Computed values

Q: What does DFT (PBEsol) give for Mn4HgPb (P-6m2) (+2.4% biaxial strain in (10-10), no Poisson relaxation) (remark: doubtful)?
A: The strain energy E_s is 10.12 meV atom⁻¹.

Task: estimate the PET-OMat-S (machine-learned potential) result for a 2D slab of Sn2GeSe6 (ε_biax = +3% in plane).
Answer: strain energy E_s 16.65 meV atom⁻¹ and average in-plane stress (tensile positive) 1.989 N/m

Task: estimate the DFT-LDA result for CuSb4AlTe8 (C2/m) (uniaxial strain ε = -2% along [010]).
Answer: strain energy E_s 2.150 meV atom⁻¹ and uniaxial stress σ (positive in tension) -1.282 GPa

Q: What does modified Tersoff (force field) give for hexagonal diamond Si (P63/mmc) (-1% uniaxial strain along [1-100])?
A: The strain energy E_s is 1.085 meV atom⁻¹ and the uniaxial stress σ (positive in tension) is -1.729 GPa.

Task: estimate the MACE-MPA-0 (machine-learned potential) result for Ba3Ti2SnO9 (Cmmm) (+1% (001) biaxial strain).
Answer: strain energy E_s 2.356 meV atom⁻¹ and direction-averaged in-plane stress σ_ip (positive for tension) 2.719 GPa

Q: What does DFT-LDA give for GeSi2O6 (C222) (uniaxially strained by +2% along [001], zero transverse strain)?
A: The strain energy E_s is 2.516 meV atom⁻¹ and the uniaxial stress σ (positive in tension) is 3.416 GPa.

Q: What does DFT (PBE) give for TaNb3C2N2 (Pmm2) (-1.5% (100) biaxial strain)?
A: The strain energy E_s is 10.22 meV atom⁻¹ and the direction-averaged in-plane stress σ_ip (positive for tension) is -10.02 GPa.

Task: estimate the PET-OMAD-S (machine-learned potential) result for titanium(III) orthophosphate (Cmcm) (+0.5% (010) biaxial strain).
Answer: strain energy E_s 0.406 meV atom⁻¹ and direction-averaged in-plane stress σ_ip (positive for tension) 1.237 GPa

Task: estimate the PET-OMAD-S (machine-learned potential) result for rock-salt TiN (Fm-3m) (+1.5% uniaxial strain along [110]).
Answer: strain energy E_s 2.436 meV atom⁻¹ and uniaxial stress σ (positive in tension) 5.601 GPa

Task: estimate the PET-MAD-S 1.6 (machine-learned potential) result for Mo6GaAs (Pm-3) (-1% biaxial strain in the (001) plane).
Answer: strain energy E_s 4.170 meV atom⁻¹ and direction-averaged in-plane stress σ_ip (positive for tension) -4.553 GPa

Q: What does DFT (PBEsol) give for Ge9Si7 (Pm) (+2.4% (100) biaxial strain) (remark: doubtful)?
A: The strain energy E_s is 13.20 meV atom⁻¹.

Q: What does GFN1-xTB (tight binding) give for WMoS4 (P-3m1) (-2% (0001) biaxial strain) (remark: doubtful: it relaxed to a cell whose proportions differ from the given one's by over 8%)?
A: The strain energy E_s is 9.579 meV atom⁻¹ and the direction-averaged in-plane stress σ_ip (positive for tension) is -4.598 GPa.